DFT results

| crystal | symmetry | functional | result |
|---|---|---|---|
| Ti₃GeO₈ | C222, No. 21 | the study of doping limits (r²SCAN, against HSE06's band edges) | n-type doping limit below the conduction-band bottom -0.09 eV; p-type doping limit above the valence-band top 1.77 eV |
| CuGeAsS | R3m, No. 160 | the study of doping limits (r²SCAN+rVV10, against HSE06's band edges) | n-type doping limit below the conduction-band bottom -0.401 eV; p-type doping limit above the valence-band top -0.79 eV |
| PrInO3 | Pnma | the study of doping limits (r²SCAN, against HSE06's band edges) | n-type doping limit below the conduction-band bottom 0.21 eV; p-type doping limit above the valence-band top 0.69 eV; lower doping limit 0.21 eV |
| In₂Ga₃As₃S₃ | Pmm2, No. 25 | the study of doping limits (r²SCAN, against HSE06's band edges) | n-type doping limit below the conduction-band bottom 0.01 eV; p-type doping limit above the valence-band top 0.55 eV; lower doping limit 0.01 eV |
| ZnBe3Te4 | P-43m | the study of doping limits (r²SCAN+rVV10, against HSE06's band edges) | n-type doping limit below the conduction-band bottom 0.806 eV; p-type doping limit above the valence-band top -0.82 eV |
| fluorite calcium difluoride | - | the study of doping limits (r²SCAN, against HSE06's band edges) | n-type doping limit below the conduction-band bottom 0.18 eV; p-type doping limit above the valence-band top 0.40 eV |
| NaNbO3 | R3c | the study of doping limits (r²SCAN, against HSE06's band edges) | n-type doping limit below the conduction-band bottom -0.14 eV; p-type doping limit above the valence-band top 1.65 eV |
| Y₂O₂(SeO₃) | P2₁/c, No. 14 | the study of doping limits (r²SCAN, against HSE06's band edges) | n-type doping limit below the conduction-band bottom 2.42 eV |
| BiCuSe₂ | Pnma, No. 62 | the study of doping limits (r²SCAN+rVV10, against HSE06's band edges) | n-type doping limit below the conduction-band bottom 0.22 eV; p-type doping limit above the valence-band top -0.13 eV |
| AgMg2AlTe4 | I-42m | the study of doping limits (r²SCAN+rVV10, against HSE06's band edges) | n-type doping limit below the conduction-band bottom 1.08 eV; p-type doping limit above the valence-band top 0.62 eV |
| Na3Ca2BiO6 | Fddd | the study of doping limits (r²SCAN, against HSE06's band edges) | n-type doping limit below the conduction-band bottom 0.32 eV; p-type doping limit above the valence-band top 1.51 eV |
| Nd₄Cu₂O₇ | C2/m, No. 12 | the study of doping limits (r²SCAN, against HSE06's band edges) | n-type doping limit below the conduction-band bottom 2.37 eV |
| ScRhTe | F-43m | the study of doping limits (r²SCAN, against HSE06's band edges) | n-type doping limit below the conduction-band bottom 0.13 eV; p-type doping limit above the valence-band top -0.85 eV |
| ScInTe₃ | Cmc2₁, No. 36 | the study of doping limits (r²SCAN+rVV10, against HSE06's band edges) | n-type doping limit below the conduction-band bottom 0.00 eV; p-type doping limit above the valence-band top -0.24 eV; lower doping limit -0.24 eV |
| GeSb4Te6S | P-3m1 | the study of doping limits (r²SCAN+rVV10, against HSE06's band edges) | n-type doping limit below the conduction-band bottom 0.45 eV; p-type doping limit above the valence-band top -0.04 eV |
| CaLaAlO₄ | I4mm, No. 107 | the study of doping limits (r²SCAN, against HSE06's band edges) | n-type doping limit below the conduction-band bottom 0.05 eV; p-type doping limit above the valence-band top 1.26 eV |
| CdGaON | Pca2₁, No. 29 | the study of doping limits (r²SCAN+rVV10, against HSE06's band edges) | n-type doping limit below the conduction-band bottom -1.14 eV; p-type doping limit above the valence-band top 1.69 eV |
| Rb2C2O4 | Pbam | the study of doping limits (r²SCAN, against HSE06's band edges) | n-type doping limit below the conduction-band bottom 1.32 eV; p-type doping limit above the valence-band top 1.38 eV |
| Na₃Zn₂SbO₆ | C2/m, No. 12 | the study of doping limits (r²SCAN, against HSE06's band edges) | n-type doping limit below the conduction-band bottom 0.61 eV; p-type doping limit above the valence-band top 0.58 eV |
| GST-124 | R3m, No. 160 | the study of doping limits (r²SCAN+rVV10, against HSE06's band edges) | n-type doping limit below the conduction-band bottom 0.62 eV; p-type doping limit above the valence-band top -0.13 eV |
| Ge3TeSe2 | P3m1 | the study of doping limits (r²SCAN+rVV10, against HSE06's band edges) | n-type doping limit below the conduction-band bottom 0.586 eV; p-type doping limit above the valence-band top -0.50 eV |
| Mg₂CdS₃ | Fdd2, No. 43 | the study of doping limits (r²SCAN, against HSE06's band edges) | n-type doping limit below the conduction-band bottom -0.23 eV; p-type doping limit above the valence-band top 0.40 eV |
| cadmium carbodiimide | R-3m, No. 166 | the study of doping limits (r²SCAN, against HSE06's band edges) | n-type doping limit below the conduction-band bottom 1.03 eV; p-type doping limit above the valence-band top 0.53 eV; higher doping limit 1.03 eV |
| SrBiO3 | P21/c | the study of doping limits (r²SCAN+rVV10, against HSE06's band edges) | n-type doping limit below the conduction-band bottom 0.48 eV |
| hexagonal InGaO3 | P63/mmc | the study of doping limits (r²SCAN, against HSE06's band edges) | n-type doping limit below the conduction-band bottom -1.60 eV; p-type doping limit above the valence-band top 1.22 eV; lower doping limit -1.60 eV |
| MgHg₄S₅ | I-4m2, No. 119 | the study of doping limits (r²SCAN+rVV10, against HSE06's band edges) | n-type doping limit below the conduction-band bottom -0.61 eV; p-type doping limit above the valence-band top 0.14 eV |
| α-dirubidium telluride | - | the study of doping limits (r²SCAN, against HSE06's band edges) | n-type doping limit below the conduction-band bottom -0.70 eV; p-type doping limit above the valence-band top 0.07 eV |
| Tl₉SmTe₆ | I4/m, No. 87 | the study of doping limits (r²SCAN+rVV10, against HSE06's band edges) | n-type doping limit below the conduction-band bottom 0.25 eV; p-type doping limit above the valence-band top -0.43 eV |
| Cd7ZnTe8 | F-43m | the study of doping limits (r²SCAN+rVV10, against HSE06's band edges) | n-type doping limit below the conduction-band bottom -0.16 eV; p-type doping limit above the valence-band top -0.25 eV |
| orthorhombic indium orthovanadate | - | the study of doping limits (r²SCAN, against HSE06's band edges) | n-type doping limit below the conduction-band bottom 0.11 eV; p-type doping limit above the valence-band top 1.45 eV |
| dicalcium germanide | Pnma, No. 62 | the study of doping limits (r²SCAN+rVV10, against HSE06's band edges) | n-type doping limit below the conduction-band bottom -0.608 eV; p-type doping limit above the valence-band top -0.72 eV |
| pavonite (AgBi₃S₅) | - | the study of doping limits (r²SCAN+rVV10, against HSE06's band edges) | n-type doping limit below the conduction-band bottom 0.42 eV; p-type doping limit above the valence-band top 0.36 eV |